First-principles data

Compound	Space group	System	Method	Result
CoInMnNi	F-43m	-	HSE	N(E) within ~0.2 eV of E_F 0.392 states/eV per atom; spin polarization ratio near the Fermi energy -29.36 %; shear modulus (VRH average) 64.81 GPa; E_VRH 162.2 GPa; elastic modulus C11 158.8 GPa; elastic modulus C12 83.93 GPa
Al3CoGe2Sc3	P-62m	+1.5% equibiaxial strain in (10-10), other strain components zero	SCAN+rVV10	N(E) within ~0.2 eV of E_F 0.293 states/eV per atom; energy relative to the unstrained structure 5.243 meV/atom; half-trace of the in-plane stress tensor (compression negative) 3.815 GPa
Au2BO4Sc	I-4	-	GGA-PBEsol	N(E) within ~0.2 eV of E_F 0.245 states/eV per atom
Cu5Si	P-62m	-2% uniaxial strain along [11-20]	HISS	N(E) within ~0.2 eV of E_F 0.209 states/eV per atom; energy relative to the unstrained structure 0.296 meV/atom; tension-positive uniaxial stress -0.025 GPa
CuPd2	I4/mmm	using the Au2Cu cell parameters	LDA	N(E) within ~0.2 eV of E_F 1.488 states/eV per atom; average electron speed at the Fermi level 2.612 10⁵ m/s
Al3CuSc2	Cm	using the Y2CuAl3 cell parameters	r²SCAN	N(E) within ~0.2 eV of E_F 0.667 states/eV per atom; direction-averaged ω_p 3.623 eV; bulk resistivity × MFP, directional mean 14.75 10⁻¹⁶ Ω m²
BaSrSc4In2Ga2	Amm2	-	HISS	N(E) within ~0.2 eV of E_F 0.688 states/eV per atom
Fe2Ti3Zn	P4/mmm	at 5 GPa	HSE	N(E) within ~0.2 eV of E_F 0.163 states/eV per atom
AuLaSeTe	R-3m	-	WC	N(E) within ~0.2 eV of E_F 0.030 states/eV per atom
AgNiSn8	C222	-	GGA-PBEsol	N(E) within ~0.2 eV of E_F 0.409 states/eV per atom; shear modulus (VRH average) 22.58 GPa; E_VRH 60.42 GPa; Poisson's ratio from the Hill-averaged bulk and shear moduli 0.338; longitudinal acoustic velocity (polycrystalline average) 3.428 km/s; polycrystalline shear wave velocity 1.695 km/s
CrRh2	P6_3/mmc	-	GGA-PBEsol	N(E) within ~0.2 eV of E_F 0.795 states/eV per atom
HfZnZr	P6_3/mmc	using the HfZrAl cell parameters	r²SCAN+rVV10	N(E) within ~0.2 eV of E_F 1.213 states/eV per atom
GeS3SnTe	P3m1	(0001) biaxial strain, ε = -0.5%	r²SCAN+rVV10	N(E) within ~0.2 eV of E_F 0.277 states/eV per atom
CaCuPtSi2	I-4m2	(001) biaxial strain, ε = +1.2%	HSE	N(E) within ~0.2 eV of E_F 0.340 states/eV per atom; energy relative to the unstrained structure 2.534 meV/atom; half-trace of the in-plane stress tensor (compression negative) 1.993 GPa
LiRu3Si2	P4/mmm	using the Ru3ZnSi2 cell parameters	SCAN	N(E) within ~0.2 eV of E_F 0.675 states/eV per atom
WC-type zirconium monotelluride	-	-1.5% uniaxial deformation along [11-20]	OFR2	N(E) within ~0.2 eV of E_F 0.145 states/eV per atom; energy relative to the unstrained structure 1.647 meV/atom; tension-positive uniaxial stress -1.562 GPa
NaScO2	R-3m	at 12 GPa	r²SCAN	N(E) within ~0.2 eV of E_F 0.702 states/eV per atom; average electron speed at the Fermi level 1.917 10⁵ m/s
In4NP2Sb	P3m1	-	HSE	N(E) within ~0.2 eV of E_F 0.093 states/eV per atom; shear modulus (VRH average) 27.70 GPa; E_VRH 72.94 GPa; elastic modulus C11 99.60 GPa; elastic modulus C12 48.51 GPa; elastic modulus C13 42.22 GPa
LaPdGa	C2/m	-	HSE	N(E) within ~0.2 eV of E_F 0.509 states/eV per atom
WMo4C5	P-6m2	-	mBEEF	N(E) within ~0.2 eV of E_F 0.192 states/eV per atom
MoNbNiTa	F-43m	-	PBEsol+SOC	N(E) within ~0.2 eV of E_F 1.125 states/eV per atom
AgCo2Ni3	P4/mmm	(001) biaxial strain, ε = -1.5%	r²SCAN	N(E) within ~0.2 eV of E_F 0.833 states/eV per atom; spin polarization ratio near the Fermi energy -68.71 %; maximum site-projected spin moment 2.051 μB; energy relative to the unstrained structure 4.088 meV/atom; half-trace of the in-plane stress tensor (compression negative) -3.556 GPa
hexagonal hafnium diboride	-	+3% uniaxial deformation along [11-20]	r²SCAN	N(E) within ~0.2 eV of E_F 0.096 states/eV per atom; energy relative to the unstrained structure 15.38 meV/atom; tension-positive uniaxial stress 16.16 GPa
AgInNi4	Cmmm	-	OFR2	N(E) within ~0.2 eV of E_F 1.279 states/eV per atom